Calculated properties

1. hexagonal GaN, complex of a phosphorus-on-nitrogen substitution and a vacancy on the gallium sublattice, charge state -3: r²SCAN Bader charge of N (mean over 2 atoms 2.5 Å from the defect's centre) -1.59 e, Bader charge of N (one atom 2.6 Å from the defect's centre) -1.60 e, Bader charge of Ga (mean over 3 atoms 2.7 Å from the defect's centre) 1.33 e, Bader charge of Ga (one atom 3.0 Å from the defect's centre) 1.62 e, Bader charge of Ga (mean over 4 atoms 3.2 Å from the defect's centre) 1.61 e, Bader charge of Ga (one atom 3.5 Å from the defect's centre) 1.62 e
2. monoclinic HfO2 in P2_1/c, no. 14, complex of a scandium-on-hafnium substitution and an interstitial hydrogen atom, charge +1, spin 1/2, about C1 symmetry, nucleus: O with 1 H at 1.84 Å, 2 Hf at 2.05 to 2.18 Å and 1 Sc at 2.11 Å, 2.69 Å from the atom with the most spin: DD-PBE0 on HSE06 geometries isotropic ¹⁷O hyperfine coupling a -14.1 MHz, axial ¹⁷O hyperfine coupling b (A∥ = a + 2b) -13.0 MHz, quadrupole coupling eQVzz/h of ¹⁷O -1.23 MHz, net spin on the atom (in its Voronoi cell) 0.077 electrons
3. interstitial F at the Σ9 (221)[1-10] symmetric tilt grain boundary in fluorite CoSi2, one solute atom per 1.27 nm²: r²SCAN (remark: not checked against measurements; the two sides sheared, so it depends on the coverage; the fracture surfaces are metastable) Rice-Wang change in the work of separation per solute atom (negative if embrittling) (solute left where the cleavage finds it) -3.28 eV, change in the work of separation per area (solute left where the cleavage finds it) -0.41 J/m², free-surface segregation energy from its most stable form, which pushes one Co off its site into an interstice, in bulk CoSi2 (negative if bound) (solute left where the cleavage finds it) -3.65 eV
4. β-Si3N4, complex of a carbon-on-silicon substitution and a hafnium-on-silicon substitution, spin state with total moment 1 μB for defect charge +1 and 0 μB for defect charge 0, metastable form of the defect at charge +1: HSE transition level above valence band (+1/0) 0.18 eV, transition level below conduction band (+1/0) 5.59 eV
5. ordered In0.125Al0.875N in Cm, no. 8, rhenium-on-aluminum substitution, ordered compound, not a random alloy, Wyckoff site 4b, 4 × N at d_avg = 1.90 Å: r2SCAN with HSE06 band edges (remark: a charge may not be stable) highest stable charge 4 e
6. beta-Ga2O3 in C2/m, Ca on Ga's site next to Ti on Ga's site, charge +1, spin 1/2, on the Ga site with 6 O at a mean 2.00 Å and the Ga site with 6 O at a mean 2.00 Å, about C1 symmetry, nucleus: Ca with 6 O at 2.14 to 2.30 Å, part of the defect, 2.3 Å from the atom with the most spin: PBEsol on HSE06 geometries net spin on the atom (in its Voronoi cell) -0.003 electrons
7. H-capped Si(110) with H bonded 1:1 to the top-layer Si atoms, reacted RuO4 (split into HO3Ru (with H from the slab, on Si) and O (on Si)), adsorbate coverage of 0.80 per nm²: r2SCAN on r2SCAN+rVV10 geometries (remark: other products may be lower) shift of the vacuum level by the adsorbate (relative to the adsorbate-free surface) 0.79 eV
8. RuSi in Pm-3m, I trapped at a vacancy of Ru, I next to 8 Si and 6 Ru, including the vacancy's formation, I taken from I2 gas, removed Ru referred to the pure element: PBEsol on rescaled r2SCAN geometries (remark: not checked against measurements) solution energy (without zero-point energy) 8.22 eV, solution energy (with zero-point energy from r2SCAN) 8.24 eV
9. HfC in Fm-3m, dissolved Ir, rich limits set by the pure elements or spontaneous vacancies, ignoring other compounds: PBEsol on r2SCAN geometries (remark: not checked against measurements) equilibrium activation energy of diffusion as an interstitial, from its most stable site (Hf-rich) 6.23 eV, equilibrium activation energy of diffusion as an interstitial, from its most stable site (C-rich) 7.45 eV
10. gas-phase ligand exchange Rh(MeCp)(chd) + Al(CH3)3 → Rh(CH3)(chd) + Al(MeCp)(CH3)2, chd: 1,3-cyclohexadiene: ωB97X-D3(BJ) Rh-C distance (new bond in the first product) 2.03 Å, Rh-C Mayer bond order (new bond in the first product) 0.94, Hirshfeld charge on the Rh in the first product 0.31 e, Al-C distance (new bond in the second product) 2.25 Å, Al-C Mayer bond order (new bond in the second product) 1.84, Hirshfeld charge on the Al in the second product 0.49 e
11. N_Si in the vicinity of the SiO2/Si(001) interface, 1.5 Å deep in the Si from interface 2, site with 2 O and 2 Si bonds: HSE (remark: one site in one model; a nearby site is lower; a lower state of another sort isn't counted; includes a wider rearrangement of the stack; its rebonding leaves an atom further out short of a bond; this method missed its lab check) transition level above valence band of Si (0/-1) 0.38 eV, transition level below conduction band of Si (0/-1) 0.74 eV, transition level above valence band of amorphous SiO2 (0/-1) 4.24 eV, transition level below conduction band of amorphous SiO2 (0/-1) 3.23 eV
12. thermal ALD of Cu on Cu(111) from Cu(hfac)(cod), then AlH3(N(CH3)3), doses: 10 Pa for 2 s then 100 Pa for 10 s, with 5 s purges, cod: 1,5-cyclooctadiene, hfac: hexafluoroacetylacetonate: a mean-field microkinetic model on r2SCAN+rVV10//rev-vdW-DF2 (worse than guessing on published processes) (remark: this model missed its lab check; the precursor already loosens a ligand as it lands; the model has no sink for the precursor's carbon, so any that stays limits growth; the cycles deposit an excess of the co-reactant's metal, off the film's composition, with solid Cu9Al4 favoured; the co-reactant alone keeps depositing its own metal) net Cu growth per cycle (300 °C) 5.0 atoms/nm², net Cu growth per cycle (400 °C) 4.7 atoms/nm²
13. Al(CH3CH(CH2)CH3)(N(CH3)2) adsorbed on Al-terminated D023-ZrAl3(110): rev-vdW-DF2 (remark: this method missed its lab check) formation energy (against Al(s), CH4(g), NH3(g) and H2(g)) 2.25 eV
14. lone Ni ad-atom directly on ZrN(100), with no layer in between: rev-vdW-DF2 (remark: the same calculation in r2SCAN+rVV10 missed its lab check on barriers; the program warned about an electronic state) hopping diffusion barrier in the easiest direction 0.596 eV
15. a-In-Al-Zn-O (In:Al:Zn = 3:1:2) containing an H_i defect, sample-averaged value: HSE06 (relaxed in HSE06) (remark: a learned potential made the glass; the activation energy is too high, to judge by measurements on In-Ga-Zn oxides) long-range migration barrier from the deepest site (charge +1) 1.37 eV
16. amorphous In-Zn oxide (In:Zn = 5:1), In atom (bonded to 6 O at 2.09 to 2.26 Å), defect-free, quenched sample 3: r2SCAN with semicore states (remark: such values missed their lab check, which had only other elements; a learned potential made the glass) quadrupole coupling C_Q of ¹¹⁵In -232 MHz
17. single Pt adatom on the Al(110) surface: GGA-PBEsol (remark: the same calculation in r2SCAN+rVV10 missed its lab check on barriers; the adatom is metastable, as it's lower once it enters or rearranges the surface) hopping diffusion barrier in the second easiest direction 1.761 eV, barrier for exchange with a surface atom 0.482 eV
18. crystalline AlAs (F-43m) containing 6.25 O_As impurities per hundred As sites (1.4×10²¹ cm⁻³), ordered doping, neutral 3m-symmetry centers, lattice parameters constrained to undoped r2SCAN values, excluding spin-orbit coupling: HSE06 on r2SCAN geometries (remark: not checked against measurements) calculated mean energy of the minority-spin impurity band in the gap (above the valence band edge) 2.13 eV, calculated bottom of the minority-spin impurity band in the gap (above the valence band edge) 1.46 eV, calculated top of the minority-spin impurity band in the gap (above the valence band edge) 2.26 eV, filling of the minority-spin impurity band in the gap 0.0 %, share on O of the minority-spin impurity band in the gap 11 %, share on O's neighbors of the minority-spin impurity band in the gap 33 %
19. gas-phase reaction NbCl5(NH3) → NbCl5 + NH3: a collision-limit estimate on ωB97M-V//PBE0-D3(BJ) (remark: not checked against measurements) log10 of an upper bound on the high-pressure rate constant in s⁻¹ (200 °C) 5.1, log10 of an upper bound on the high-pressure rate constant in s⁻¹ (300 °C) 7.1, log10 of an upper bound on the high-pressure rate constant in s⁻¹ (400 °C) 8.5
20. tetragonal rutile SnO2, complex of a tantalum-on-tin substitution and a zinc-on-tin substitution, charge 0, spin 1/2, about Cs symmetry, nucleus: Zn with 5 O at 2.01 to 2.27 Å, part of the defect, 2.27 Å from the atom with the most spin: HSE (remark: the isotropic part lacks core polarization) principal ⁶⁷Zn hyperfine value (smallest in size) -4.69 MHz, principal ⁶⁷Zn hyperfine value (middle in size) -5.04 MHz, principal ⁶⁷Zn hyperfine value (largest in size) -5.42 MHz
21. elementary step N2H4* ⟶ NH2NH* + H* on a Ru(0001) surface precovered with 2,3-dimethylbutadiene at 1.3 nm⁻², 1.59 nm² cell, dmbd: 2,3-dimethylbutadiene: rev-vdW-DF2 (remark: this method missed its lab check on clean surfaces' barriers; the clean surface's cell may differ in width) energy of the transition state less that on the clean surface, both relative to the gas 0.26 eV
22. I-doped SnO2 (P42/mnm, 3.12% of O sites substituted, 1.7×10²¹ cm⁻³), periodic array of neutral dopants, at the undoped r2SCAN lattice, a competing form, site symmetry mm2: r²SCAN (remark: not checked against measurements) energy relative to the preferred form with site symmetry m 0.20 eV, mean nearest-neighbor distance of I 2.539 Å, shortest nearest-neighbor distance of I 2.498 Å, longest nearest-neighbor distance of I 2.560 Å, displacement of I from the lattice site 0.09 Å
23. diffusion of the pair of substitutional Mo and a vacancy on Ni sites along the Σ5 (310)[001] symmetric tilt grain boundary in CsCl-type NiAl: r²SCAN (remark: not checked against measurements) segregation energy from the same defect in bulk NiAl (negative if bound) -1.14 eV
24. gaseous Zr(MeCp)Me, name: methyl(methylcyclopentadienyl)zirconium: G0W0@ωB97X-D3(BJ)//ωB97X-D3(BJ) (remark: not checked against measurements) binding energy of occupied level 1 (counted from the highest, with levels of like energy grouped) 5.9 eV, binding energy of occupied level 2 (counted from the highest, with levels of like energy grouped) 6.3 eV, binding energy of occupied level 3 (counted from the highest, with levels of like energy grouped) 8.6 eV, binding energy of occupied level 4 (counted from the highest, with levels of like energy grouped) 9.0 eV, binding energy of occupied level 5 (counted from the highest, with levels of like energy grouped) 9.2 eV, binding energy of occupied level 6 (counted from the highest, with levels of like energy grouped) 12.7 eV
25. amorphous Ga-Zn mixed oxide with a molar Ga-to-Zn ratio of 2:1, Ga atom (bonded to 3 O and 1 H; to 4 O without the defect; 1.69 Å from the defect) at interstitial H (charge -1; as H on metal; nearest metals Zn at 1.7 Å, Ga at 1.7 Å, Ga at 3.2 Å, Ga at 3.3 Å and Ga at 3.4 Å): HSE06 on r2SCAN geometries (remark: such values missed their lab check; a learned potential made the glass; usually not the lowest form at this charge; includes a lasting rearrangement of the glass) quadrupole coupling C_Q of ⁷¹Ga 25.1 MHz
26. cubic GaP, complex of a tellurium-on-phosphorus substitution and a vacancy on the gallium sublattice, charge +1, spin 3/2, about C3v symmetry, nucleus: Ga with 3 P at 2.34 to 2.35 Å and 1 Te at 2.68 Å, 4.58 Å from the atom with the most spin, mean of 3 alike: PBEsol on HSE06 geometries (remark: the ground state is unsure; not a gapped ground state in this method) net spin on the atom (in its Voronoi cell) 0.030 electrons
27. a-SiO2 with 4.1 surface OH sites per nm², band of the C-C stretch of CH3 bonded to C (mixed with the rock of CH3 bonded to C; one mode per cell) at the reacting site before the step O-H* + O-Ru(EtCp)* → (O)2Ru* + EtCpH (earlier: Ru(EtCp)(dmpd) binds at O-H and loses dmpd as Hdmpd; dmpd = 2,4-dimethylpentadienyl), slab model with a cell area of 1.5 nm²: GGA-PBEsol (remark: such values missed their lab check in r2SCAN+rVV10; one small patch, and a learned potential made the glass) harmonic wavenumber 962 cm-1
28. luzonite-type Ga0.75Al0.25As, interstitial zinc atom, ordered phase of the alloy: r2SCAN with HSE06 band edges (remark: a lower state may be missing; the guest may have taken a host atom's site) transition level above valence band (+2/0) 0.77 eV, transition level below conduction band (+2/0) 0.90 eV
29. reaction H2* + F* → HF* + H* on Si-terminated ZrSi2(021) (axes c < a < b): harmonic transition-state theory on optB88-vdW//rev-vdW-DF2 (remark: the same calculation in rev-vdW-DF2 missed its lab check on barriers) log10 of the forward rate constant in s⁻¹ (200 °C, per site at unit coverages) 1.0, log10 of the forward rate constant in s⁻¹ (300 °C, per site at unit coverages) 3.1, log10 of the forward rate constant in s⁻¹ (400 °C, per site at unit coverages) 4.5, log10 of the backward rate constant in s⁻¹ (300 °C, per site at unit coverages) 8.6
30. alpha-BeO, complex of a boron-on-beryllium substitution and an interstitial hydrogen atom, lowest formation energy configuration for each q: DD-r2SCAN (remark: not checked against measurements) transition level above valence band (0/-2) 9.00 eV, pressure coefficient of the transition level's height above the valence band (0/-2) 36 meV/GPa, pressure coefficient of the transition level's depth below the conduction band (0/-2) 15 meV/GPa
31. the aqueous cleavage of the Al-N bond of AlF2(H2O)-NHAl(OH)2(H2O) (a cluster model of AlN) by H2O2 (keeping its O-O bond), 3 further explicit waters, etchant at 1 mol/L, a path on which the metal first binds the new group: B3LYP-D4/C-PCM (remark: this method missed its lab check; the metal has fewer neighbors than in many solids, so may react far more easily than its film; the metal may hold too few waters; ωB97M-V's barriers on metals are below measured ones; forms with a further bridge, which can be much lower, were left out) Gibbs energy rise at 25 °C (between the two points that set ωB97M-V's barrier) 56.4 kJ/mol
32. gaseous RhCp(PH3), name: (cyclopentadienyl)(phosphine)rhodium: binary-encounter-Bethe (BEB) theory on G0W0 levels//ωB97X-D3(BJ) (remark: not checked against measurements; a ground state's spin is unsure) total electron-impact ionization cross section at 8 eV 0.459 Å², total electron-impact ionization cross section at 10 eV 1.91 Å², total electron-impact ionization cross section at 12 eV 3.68 Å², total electron-impact ionization cross section at 15 eV 6.88 Å², total electron-impact ionization cross section at 20 eV 12.3 Å², total electron-impact ionization cross section at 30 eV 19.6 Å²